{"compound": "Fr₃KPt₂BiSb₃", "space_group": "Pm, no. 6", "method": "G0W0 from r2SCAN (with r2SCAN's spin-orbit coupling added)", "calculated direct QP gap (G₀W₀+SOC) [eV]": 1.28, "calculated Eg,dir − Eg (G0W0+SOC) [eV]": 0.24}
{"compound": "FeScGeSe₅", "space_group": "Cm, no. 8", "method": "r2SCAN+rVV10", "mass density [g cm⁻³]": 4.73, "energy relative to the most stable decomposition products [meV/atom]": 65, "atomization energy per atom [eV/atom]": 4.12}
{"compound": "BiInWSe₅", "space_group": "C2/m, no. 12", "method": "r2SCAN+rVV10", "V/N [Å^3/atom]": 30.6}
{"compound": "aragonite CaCO3", "space_group": "Pnma", "method": "r²SCAN", "bulk elastic modulus [GPa]": 77, "measured": "bulk modulus = 64.8 GPa (aragonite, powder, K0' = 4, high-pressure X-ray diffraction)"}